First-principles data

With MS-B86bl, we obtain for U₂SbAsSe₂ (P2₁/m) (remark: doubtful: it includes the strain energy of another functional's geometry) an E_form of -0.7 eV/atom.
With hybrid DFT (HSE06), we obtain for WRh3 (I4/mmm) (remark: doubtful: it includes the strain energy of another functional's geometry) an E_form of -0.3 eV/atom.
Calculations on Ba₂Cu₃BiO₆ (barium copper bismuth oxide) (P4/mmm) with MACE-MPA-0 (machine-learned potential) yield an E_form of -1.5 eV/atom.
Calculations on Nb₄SnC₂P (P6̄m2) with SevenNet-l3i5 (machine-learned potential) yield an E_form of -0.6 eV/atom.
With hybrid DFT (HSE06), we obtain for BeLa₃LuS₇ (beryllium lanthanum lutetium sulfide) (P6₃) (remark: doubtful: it includes the strain energy of another functional's geometry) an E_form of -2.1 eV/atom.
Calculations on the Ir-In compound IrIn₂ (Fm3̄m) with optB88-vdW (remark: doubtful: it includes the strain energy of another functional's geometry) yield an E_form of -0.1 eV/atom.
Calculations on the Sc-Zr-In compound Sc₂ZrIn (I4/mmm) with BEEF-vdW yield an E_form of -0.2 eV/atom.
With DFT (LDA), we obtain for the Ir-Ni-Zn compound IrNi₅Zn₆ (Cmmm) (remark: doubtful: it includes the strain energy of another functional's geometry) an E_form of -0.3 eV/atom.
Calculations on Ba₂LuScAu₂Te₆ (C2/m) with optPBE-vdW yield an E_form of -1.2 eV/atom.
With hybrid DFT (HSE06), we obtain for ordered Pt₅Se₀.₅S₃.₅ (P1) (remark: doubtful: it includes the strain energy of another functional's geometry) an E_form of -0.4 eV/atom.
With DFT (LDA), we obtain for CrAsTe (P2₁3) (remark: doubtful: it includes the strain energy of another functional's geometry) an E_form of -0.1 eV/atom.
With DFT (r2SCAN), we obtain for Hf₃V₂S₁₀ (hafnium vanadium sulfide) (C2/m) (remark: doubtful: it includes the strain energy of another functional's geometry) an E_form of -1.5 eV/atom.
With SevenNet-l3i5 (machine-learned potential), we obtain for Al₄N₃P (Pm) an E_form of -1.0 eV/atom.
With WC, we obtain for ordered ZnGe₀.₅Si₀.₅As₂ (I4̄) an E_form of -0.1 eV/atom.
With DFT (r2SCAN), we obtain for Sn2HgBi2 (P4/mbm) an E_form of 0.2 eV/atom.
With AM05, we obtain for BaOsF6 (R-3) (remark: doubtful: it includes the strain energy of another functional's geometry) an E_form of -2.6 eV/atom.
With DFT (r2SCAN), we obtain for the Au-Ag compound AuAg₃ (Cmcm) an E_form of 0.0 eV/atom.
With r2SCAN+SOC, we obtain for Ti₆PtGe₂ (titanium platinum germanide) (P6̄2m) (remark: doubtful: it includes the strain energy of another functional's geometry) an E_form of -0.7 eV/atom.
With DFT (r2SCAN), we obtain for the La-Rh-Sn compound LaRhSn₃ (I4mm) an E_form of -0.7 eV/atom.
Calculations on Cu₂AgInTiSe₄ (P4̄2m) with rMS-RPBEl yield an E_form of -0.4 eV/atom.
With hybrid DFT (HSE06), we obtain for the Mg-Ru-In compound Mg₂RuIn (P6₃/mmc) (remark: doubtful: it includes the strain energy of another functional's geometry) an E_form of -0.1 eV/atom.
With PET-MAD-S 1.6 (machine-learned potential), we obtain for ordered Ge₂Sn₂.₅Si₀.₅C₃ (Cm) an E_form of 0.6 eV/atom.
Calculations on the Ca-Mg-Al compound CaMgAl₄ (F4̄3m) with DFT (LDA) yield an E_form of -0.2 eV/atom.
With DFT-PBEsol, we obtain for Fe5Co4Ni (P4/m) an E_form of 0.0 eV/atom.
Calculations on Mg₃S₂Se (Immm) with DFT (r2SCAN) yield an E_form of -1.6 eV/atom.
With hybrid DFT (HSE06), we obtain for LiAgHgBr₄ (lithium silver mercury bromide) (I4̄) an E_form of -0.9 eV/atom.
Calculations on the Ca-Au-In compound Ca₅Au₄In (P4/mmm) with TM (remark: doubtful: it includes the strain energy of another functional's geometry) yield an E_form of -0.6 eV/atom.
Calculations on Mn3Pd7 (C2/m) with DFT (LDA) (remark: not the ground state; doubtful: it includes the strain energy of another functional's geometry) yield an E_form of -0.1 eV/atom.
With DFT-PBEsol, we obtain for BaSrFe4Se8 (P4/m) (remark: not the ground state) an E_form of -0.7 eV/atom.
With PBEsol+D3(BJ), we obtain for MgHgZn2Se4 (Cm) (remark: doubtful: it includes the strain energy of another functional's geometry) an E_form of -0.6 eV/atom.
Calculations on the Nb-Co-Rh compound Nb₃Co₂Rh (Cm) with MACE-MPA-0 (machine-learned potential) yield an E_form of -0.2 eV/atom.
With LAK, we obtain for Zr₂Ru₃NiGe₃ (zirconium ruthenium nickel germanide) (Amm2) (remark: doubtful: it includes the strain energy of another functional's geometry) an E_form of -0.5 eV/atom.